Calculated properties

r²SCAN on HSE06 geometries predicts that a missing P atom (VP) in zinc-blende InP in F4̄3m, No. 216 (charge 0, spin 1/2, about D2d symmetry, nucleus: P with 4 In at 2.56 to 2.65 Å, 2.65 Å from the atom with the most spin, mean of 4 alike) (remark: this charge is never the stable one; a mean over unlike nuclei or directions; the isotropic part lacks core polarization) has an isotropic ³¹P hyperfine coupling constant of -11.7 MHz and a ³¹P anisotropic hyperfine coupling constant b (A∥ = a + 2b) of -1.92 MHz. DD-PBE0 on HSE06 geometries predicts that the Ga self-interstitial (Gaᵢ) in zinc-blende GaP (charge +2, spin 1/2, about Td symmetry, nucleus: P with 4 Ga at 2.34 to 2.37 Å, 5.96 Å from the atom with the most spin, mean of 12 alike) (remark: the isotropic part lacks core polarization) has an isotropic ³¹P hyperfine coupling constant of 7.01 MHz and a ³¹P anisotropic hyperfine coupling constant b (A∥ = a + 2b) of 3.03 MHz. DD-PBE0 on HSE06 geometries predicts that B on Si's site next to P on Si's site in alpha-quartz SiO2 in P3221 (charge -1, spin 1/2, about C1 symmetry, nucleus: P with 4 O at 1.60 to 1.75 Å, part of the defect and with the most spin) (remark: this charge is never the stable one; the isotropic part lacks core polarization) has an isotropic ³¹P hyperfine coupling constant of 3187 MHz and a ³¹P anisotropic hyperfine coupling constant b (A∥ = a + 2b) of 140 MHz.